Simulation summary

- CaGd2SnC (P4/mmm): r²SCAN largest atom-resolved magnetic moment 6.97 μ_B, Js 0.00 T, magnitude of the spin polarisation P at the Fermi energy 0.0 %, energy gain of the FM state over the most stable alternative spin configuration -13 meV per magnetic atom
- Li2PdI6 (P-31m): r2SCAN+rVV10 mass per unit volume 5.03 g/cm^3, energy relative to competing phases 19 meV atom⁻¹, crystal binding energy relative to isolated atoms 2.50 eV per atom